DFT results

Crystal & System & Theory & Remark & Excess stress per face along the cell's 5.22 Å edge (positive if tensile) [N/m] & Excess stress per face perpendicular to the cell's 5.22 Å edge (positive if tensile) [N/m] & Magnitude of the shear excess stress per face along the cell's 5.22 Å edge [N/m] \\
\hline
a free-standing (011) film of 8 cation layers cut from polar orthorhombic (Pca21) HfO2 & polar axis c, with 1 × (O replaced by 2 Cl) on each face per 37 Å² cell & r²SCAN+rVV10 & not checked against measurements; includes the effect of the field from its faces' net charge; it may have no barrier to the lower form; only metastable & -1.10 & -0.24 & 0.51 \\